r2SCAN+rVV10//rev-vdW-DF2 gives the PF3 adsorbate on the Ni/Si-terminated NiSi(111) slab with a pre-existing Si adlayer of 13.0 atoms nm⁻² (surface cell area 1.54 nm²) (remark: the same calculation in rev-vdW-DF2 missed its lab check on clean surfaces; the search may have missed a lower arrangement of the layer) a binding energy to the surface (negative if bound) of -0.43 eV.